bixbyite In2O3 (space group Ia-3), Be on In's site, on the In site with 6 O neighbours at a mean 2.19 Å, net spin 2 μB at charge +1 and 1 μB at charge 0 / HSE06 (remark: the same atoms are lower as another defect; such energies were too low in their lab check) / vertical emission energy if radiative (electron capture at charge +1) 0.63 eV
ordered Ga0.125Al0.875N (space group Cm, #8), Be-for-Al substitution (Be(Al)), an ordered alloy, on the 4b site with 4 N neighbours at a mean 1.89 Å, with the pure elements as reservoirs / HSE06 (remark: not checked against measurements) / formation energy with Fermi level in mid gap 1.83 eV / most stable charge with Fermi level in mid gap -1 e / formation energy with Fermi level at valence band top (charge 0) 3.50 eV / formation energy with Fermi level at valence band top (charge -1) 4.44 eV
gaseous ReH, name: rhenium monohydride / ωB97M-V without VV10//ωB97X-D3(BJ) / dipole moment 1.36 D
Si, Cr-Al pair (Cr(i)–Al(Si)), charge +1, spin 2, about Cs symmetry, nucleus: Si with 3 Si at 2.34 to 2.39 Å, 1 Al at 2.47 Å and 1 Cr at 2.75 Å, 2.75 Å from the atom with the most spin / r²SCAN on HSE06 geometries (remark: the isotropic part lacks core polarization) / isotropic ²⁹Si hyperfine coupling a -2.25 MHz / axial ²⁹Si hyperfine coupling b (A∥ = a + 2b) -2.44 MHz
YAlSi (space group Cmcm), r2SCAN structure, axes a < c < b / LAK + Boltzmann transport with a constant mean free path (remark: the same calculation in r2SCAN missed its lab check; the mean Hall coefficient's sign depends on the scattering that is assumed; so anisotropic that a polycrystal's value can lie far from the mean) / ordinary weak-field Hall coefficient at 295 K (negative if electron-like) (field along a) -0.601 ×10⁻¹⁰ m³/C / ordinary weak-field Hall coefficient at 295 K (negative if electron-like) (field along b) -0.220 ×10⁻¹⁰ m³/C / ordinary weak-field Hall coefficient at 295 K (negative if electron-like) (field along c) 5.58 ×10⁻¹⁰ m³/C / ordinary weak-field Hall coefficient at 295 K (negative if electron-like) (averaged over directions) 1.58 ×10⁻¹⁰ m³/C
a-In-Zn-O (cation ratio In:Zn = 1:1), O atom (of a hydroxyl; neighbours In at 2.15 Å (which has 6 O), In at 2.24 Å (5 O), In at 2.36 Å (6 O); H at 1.065 Å; 1.06 Å from the defect) at interstitial H (charge +1; as a hydroxyl; nearest metals In at 2.6 Å, In at 2.6 Å, In at 2.7 Å, In at 2.8 Å and In at 2.8 Å) / r²SCAN with a full core hole (remark: such values missed their lab check; a learned potential made the glass; includes a lasting rearrangement of the glass) / shift of the onset of the O K-edge absorption (relative to the same atom without the defect) 0.91 eV / shift of the centroid of the O K-edge absorption (relative to the same atom without the defect) 0.72 eV
free-standing (-111) slab of monoclinic (P21/c) HfO2 with 5 cation layers, in-plane lattice relaxed, with areas as cut, bare / r²SCAN+rVV10 (remark: the same calculation in HSE06 missed its lab check; the k-mesh can miss a band edge) / ionisation energy (from the bulk band edge, mean of both faces) 7.28 eV
adsorbate-free Ge(100) with buckled Ge-Ge dimers in a p(2×2) arrangement, S atom (bonded to H and C, and to Ge of the surface) of intact adsorbed EtSH, coverage 0.78 per nm² / r²SCAN on r²SCAN+rVV10 geometries / Bader charge of S (ground state) -0.04 e
gaseous Sn(NH2)2, name: diamidotin / ωB97X-D3(BJ) / zero-point energy 1.348 eV / lowest harmonic wavenumber 203 cm-1 / highest harmonic wavenumber 3706 cm-1
β-Ga2O3(100) slab in vacuum (6 cation layers, bulk space group C2/m), indexed on a 12.2 × 3.0 × 5.8 Å cell, 2×1 cell, with 1 × (O replaced by 2 F) on each face per 35 Å² cell / r²SCAN+rVV10 (remark: not checked against measurements; the k-mesh can miss a band edge) / ionisation energy (mean of both faces) 9.42 eV / electron affinity (mean of both faces) 6.50 eV / calculated band gap (counting any surface states) 2.92 eV
gas-phase dissociation TMCTS → C3H13O4Si4 (SMILES C[SiH]1O[SiH]O[SiH](C)O[SiH](C)O1) + CH3, parent molecule: 2,4,6,8-tetramethylcyclotetrasiloxane / B2GP-PLYP-D3(BJ)//ωB97X-D3(BJ) (remark: not checked against measurements) / bond dissociation energy at 0 K 3.96 eV
gas-phase reaction GaH2(OtBu) → GaH2 + OtBu / a collision-limit estimate on ωB97M(2)//PBE0-D3(BJ) (remark: not checked against measurements) / log10 of an upper bound on the high-pressure rate constant in s⁻¹ (200 °C) -26.1 / log10 of an upper bound on the high-pressure rate constant in s⁻¹ (300 °C) -18.3 / log10 of an upper bound on the high-pressure rate constant in s⁻¹ (400 °C) -12.9
gaseous AlH(AsH3), name: (arsine)hydridoaluminium / ωB97M-V//ωB97X-D3(BJ) (remark: not checked against measurements) / anion vertical detachment energy (the anion is rearranged) 1.30 eV
H interstitial in low-density amorphous InGaZnO4 (5.53 g/cm³), mean over samples / DD-PBE0 (remark: a learned potential made the glass; not checked against measurements; some of its traps are shallow in r2SCAN, and may ionise in a larger cell) / transition level below conduction band (+1/-1, between each charge's most stable site) 0.06 eV
aqueous [NbOF(OH)4]²⁻, octahedral, singlet / B3LYP-D4/C-PCM with no outer waters / highest harmonic wavenumber 3819 cm-1
Mo (space group Im-3m, #229), self-supporting film (orientation (110), thickness 1.12 nm), 5 atomic layers, with 7.1 F atoms/nm² adsorbed in an ordered layer on the top face / PBEsol on rescaled r²SCAN geometries / density of states at the Fermi level (per atom of the conductor) 0.734 states/(eV atom)
gas-phase dissociative ionization e⁻ + Hacac → CH3C(OH)CHCO⁺ + CH3 + 2 e⁻, parent molecule: acetylacetone (enol) / r²SCAN-D4//ωB97X-D3(BJ) / thermochemical threshold energy at 0 K 9.85 eV
Ir(111) slab with a p(2×2) array of O adatoms in threefold fcc positions (¼ monolayer), N atom (bonded to N and O) of intact adsorbed N2O, coverage 0.98 per nm² / RPBE ΔSCF on r²SCAN+rVV10 geometries (remark: at best metastable, as a reacted form is lower) / core-level N 1s binding energy (from the Fermi level, calibrated to one measured line) 402.74 eV
gaseous PH2(OSiMe3), name: (trimethylsiloxy)phosphine / ωB97M-V//ωB97X-D3(BJ) (remark: the ion is at best metastable) / P 3p share of the extra electron's orbital in the relaxed anion 71 % / O 2p share of the extra electron's orbital in the relaxed anion 21 % / share of the extra electron's orbital in the relaxed anion that lies outside the free atoms' occupied shells 4 % / root-mean-square radius of the extra electron's orbital in the relaxed anion 2.0 Å
reaction Co(acac)3(g) + 2 SiH4(g) → CoSi2(s) + 2 CH3CCH(g) + 3 CH2CO(g) + 3 CO(g) + 15/2 H2(g), acac: acetylacetonate / optB88-vdW//rev-vdW-DF2 (remark: this method missed its lab check, putting depositions too far uphill) / electronic reaction energy 11.99 eV / reaction free energy with each gas at 1 bar (200 °C) 1.57 eV / reaction free energy with each gas at 1 bar (300 °C) -0.28 eV / reaction free energy with each gas at 1 bar (400 °C) -2.13 eV
the gas-phase ligand exchange IrCp(CO)2 + Al(CH3)3 → Ir(CH3)(CO)2 + Al(CH3)2Cp / r²SCAN-D4//ωB97X-D3(BJ) (remark: not checked against measurements) / reaction enthalpy at 298 K 153.5 kJ/mol
corundum (Al2O3), O-H pair (O(i)–H(i)), charge +1, C1 symmetry / r²SCAN / bond length H-O (the shortest at the defect, 80-site cell, one k-point) 1.054 Å / distance H···O (to the nearest acceptor that the defect's H faces, 80-site cell, one k-point) 1.339 Å / bond length O-H (the 2nd shortest at the defect, 80-site cell, one k-point) 1.339 Å / net spin moment 0 μB
amorphous 1:3:6 indium-gallium-zinc oxide, O atom (neighbours Ga at 1.81 Å (which has 3 O), Zn at 1.87 Å (4 O), Zn at 1.91 Å (4 O); 2.89 Å from the defect) at an O vacancy (charge +1; the missing O was bonded to 2 Ga and 2 Zn; nearest metals Ga at 1.8 Å, Zn at 2.2 Å, Zn at 2.4 Å, Ga at 3.0 Å and Zn at 3.1 Å) / LAK on r²SCAN geometries (remark: not checked against measurements; a learned potential made the glass; it may ionize in a larger cell; this form is never the stable one in HSE06) / isotropic ¹⁷O hyperfine coupling -72.0 MHz / principal ¹⁷O hyperfine value (smallest in size) -63.9 MHz / principal ¹⁷O hyperfine value (middle in size) -64.0 MHz / principal ¹⁷O hyperfine value (largest in size) -88.2 MHz
gas-phase dissociation SiF(OMe)3 → SiF(OMe)2 + OCH3 / B2GP-PLYP-D3(BJ)//ωB97X-D3(BJ) (remark: not checked against measurements) / bond dissociation energy at 0 K 5.31 eV